Formula & Space group & System & Theory & Result \\
\hline
Mo3S6I2 & No. 189 & (10-13) surface & r²SCAN+D4 & surface energy 0.62 J/m2 \\
NiInAsO6 & P42nm & - & r²SCAN+rVV10 & net moment 0.00 μB/atom \\
CaIn & No. 221 & - & r²SCAN & theoretical band gap 0.00 eV \\
Ca5Pt2Sb & No. 140 & - & r²SCAN & energy of formation -0.97 eV/atom \\
ThRu2Be3 & No. 191 & - & r²SCAN & volume 14.2 Å³/atom \\
Si(001) surface with 4 added Ge (configuration 430941) & - & - & PBEsol & energy from the start -0.10 eV \\
Sc2Co3Cu & No. 166 & - & r²SCAN & energy of formation -0.27 eV/atom \\
YAu2 & No. 139 & (112) surface & r²SCAN+rVV10 & work function 3.31 eV \\